Simulation summary

At the HSE06 level, an N dangling bond (backed by two Si) with added CH3 near the interface of nitrided SiO2 on Si(001) (2.0 Å into the a-SiO2 from interface 2) (remark: one site in one model; the site was built around H, so may be tight; a lower structure may be missing; not checked against measurements) shows a CH3 binding energy (positive = bound) vs. the free radical, charge state 0 before and after of 2.66 eV, a CH3 removal energy to a free CH3 radical with EF at the silicon valence-band maximum of 2.42 eV, a binding energy (positive if bound) relative to a free CH3 radical, Fermi level at mid-gap of Si of 1.85 eV and a binding energy (positive if bound) relative to a free CH3 radical, Fermi level at the CBM of Si of 1.29 eV.
According to HSE06-D3(BJ)//r2SCAN+rVV10, the etch step (*AsF)(*F)2InF → the surface without it + InF3(g) (InF3 leaving; once the site has reacted with 3 F2) on clean InAs(110) (cell area 1.57 nm²) (remark: not checked against measurements; it's only for a move to another site) has an energy of reaction to the adsorbed products, desorption energy not included of 0.00 eV.
At the r2SCAN+rVV10//rev-vdW-DF2 level, the reaction CHCHCHC* + O* → CCHCHC* + OH* on Rh(100) (remark: not checked against measurements) shows a reaction energy with each species adsorbed separately of -0.49 eV.
According to rev-vdW-DF2, an ordered monolayer of the sulfonic acid C6H6O3S (R-SO3H → RSO3* + H*, R = phenyl, H* on a surface anion) on unpassivated (10-10) face of wurtzite ZnO (coverage 2.98 molecules nm⁻², 1 per surface cell) (remark: this kind of calculation missed its lab check; such tilts were far too large) has an angle between the chain axis and the surface normal of 54 °.
According to RPBE//r2SCAN+rVV10, the etch step *PH2 + *PH → *P + PH3(g) (PH3 forming from PH2 and a neighbouring PH; once the site has reacted with 3 HCl) on clean GaP(110) surface (in-plane cell area of 1.25 nm²) (remark: not checked against measurements; other bonds change too; the initial surface may have a lower form) has a reaction energy (to the separated products, at the best site found) of 0.08 eV.
According to PBEsol on HSE06 geometries, the vacancy–N complex (V_{Al}–N_{O}) in θ-aluminum(III) oxide (C2/m) (charge -1, spin 1/2, on the Al site with 4 O at a mean 1.77 Å and the O site with 3 Al at a mean 1.79 Å, about C1 symmetry, nucleus: N with 1 O at 1.35 Å and 2 Al at 1.89 to 2.02 Å, part of the defect and with the most spin) (remark: this charge is never the stable one) has a ¹⁴N isotropic hyperfine coupling constant of 13.1 MHz, a ¹⁴N anisotropic hyperfine constant b (A∥ = a + 2b) of 27.7 MHz, an e²Qq/h (¹⁴N) of -5.46 MHz and a spin density integrated over the atom's Voronoi cell of 0.538 electrons.
According to binary-encounter-Bethe (BEB) theory on Hartree-Fock orbitals with an ωB97M-V threshold, gaseous AsHBr2 (name: dibromoarsine) (remark: this method missed its lab check) has a total electron-impact ionization cross section at the peak of 12.0 Å².
At the PBEsol level, the band of the Hf-N stretch of N bonded to two C and Hf (mixed with the torsion of CH3 bonded to N; the lower in wavenumber of 2 such; one mode per cell) at the reacting site after the step Hf(NMe2)4 → Hf(NMe2)3* + NMe2* on Ru(0001) with 0.25 ML of O in hcp hollows, (2×2) (simulation cell of 1.0 nm²) (remark: such values missed their lab check in r2SCAN+rVV10; the product may have lower forms) shows a harm. freq. of 312 cm⁻¹.
According to r2SCAN ΔSCF on r2SCAN+rVV10 geometries, a surface Si atom (bonded to 3 Co and 3 Si, and to O of the adsorbate; 0.1 Å below the adsorbate-free surface's top heavy atom) beside intact adsorbed Co2(CO)8 on clean Si-Co-Si trilayer-terminated CoSi2(111) (adsorbed at a surface density of 0.91 × 10¹⁴ per cm²) (remark: its lab check passed, but had no case like this; at best metastable, as a reacted form is lower) has a Si 2p3/2 BE (vs. EF, one-point calibration to experiment) of 99.73 eV, a Si 2p3/2 BE shift from the substrate signal of 0.34 eV, an initial-state contribution to the substrate-referenced silicon 2p3/2 binding-energy shift of 0.31 eV and a final-state term of ΔEB(Si 2p3/2) relative to the substrate peak of 0.03 eV.
At the r2SCAN+rVV10 level, the reaction Ba* + 2 F* + SiCl4(g) → Ba vacancy + BaFCl(g) + SiFCl3(g) at a top Ba atom (originally bonded to 7 F) on BaF2(111) (cell area 1.48 nm²) (remark: this method missed its lab check on which materials etch) shows a net reaction energy per atom removed of 5.16 eV.
According to r2SCAN+rVV10, a slab model of the orthorhombic Pca21 HfO2 (101) surface (free-standing, 8 cation layers) (polar c axis, coverage of 4 H2O per 36 Å² on each face) (remark: not checked against measurements; it may have no barrier to the lower form; some molecules are loosely bound and turn easily; sensitive to the arrangement of H; only metastable; the k-mesh can miss a band edge) has an electron affinity of the P− face measured from the bulk EC of 1.93 eV.
At the r2SCAN+rVV10 level, Ca/Ge co-doped zinc-blende GaN (4.17% Ca and 4.17% Ge, as fractions of cation sites) (zero stress, one Ga44Ca2Ge2N48 special quasirandom structure (SQS)) shows a V per cation of 23.04 Å^3.
At the r2SCAN on r2SCAN+rVV10 geometries level, 2H-WS2 (P63/mmc) with Cl on 2.08% of the S sites (7.7×10²⁰ cm⁻³) (bulk layered crystal, periodic array of neutral dopants, at the undoped r2SCAN+rVV10 lattice, site symmetry 3m, no spin-orbit coupling) (remark: the same calculation in HSE06 missed its lab check; another form is close in energy, and other methods may prefer it; the sampled k-points may miss some valleys) shows an electron optical effective mass (undoped host, same electron concentration, jellium background) of 0.621 mₑ and a bare plasma energy of the jellium-doped host at the same electron density of 1.30 eV.
According to r2SCAN+rVV10, a shorted FeCAP made of (001)-oriented Pca21 Hf0.5Zr0.5O2 and (111)-oriented, titanium-terminated TiN electrodes (8 cation planes thick, ordered alloy, rock-salt TiN strained to fit the film, abrupt single-domain model, polarization counted from cubic fluorite, with Hf in place of all the outermost cations at its top interface) (remark: not checked against measurements; such voltages were far off in lab checks, mostly with the wrong sign) has a built-in voltage (ΦBn,top − ΦBn,bottom)/q at D = 0 of 0.27 V.
At the HSE06 level, the La–Al complex (La_{Zr}–Al_{Zr}) in hafnium zirconate (Pc) (polar orthorhombic phase, Hf and Zr in alternate (001) planes, charge -1, spin 1/2, about C1 symmetry, nucleus: Hf with 7 O at 2.05 to 2.30 Å, 2.14 Å from the atom with the most spin) (remark: this charge is never the stable one; the isotropic part lacks core polarization) shows a smallest-magnitude principal value of the ¹⁷⁷Hf hyperfine tensor of 3.18 MHz, a ¹⁷⁷Hf HFC principal value Aii (second largest in magnitude) of 3.80 MHz and a ¹⁷⁷Hf A-tensor eigenvalue of largest magnitude of 12.8 MHz.
According to r2SCAN ΔSCF on r2SCAN+rVV10 geometries, a C atom (bonded to H and 2 C, and to Pd of the surface) of intact adsorbed acetylacetone (enol) on bare Pd(111) (coverage 0.95 per nm²) (remark: not checked against measurements) has a core-level C 1s binding-energy shift (relative to C bonded to H and 2 C in gaseous Hacac, after adding the adsorbate-free surface's work function) of -0.73 eV, an initial-state part of the C 1s shift (relative to C bonded to H and 2 C in gaseous Hacac, after adding the adsorbate-free surface's work function) of 2.30 eV and a final-state (screening) part of the C 1s shift (relative to C bonded to H and 2 C in gaseous Hacac, after adding the adsorbate-free surface's work function) of -3.03 eV.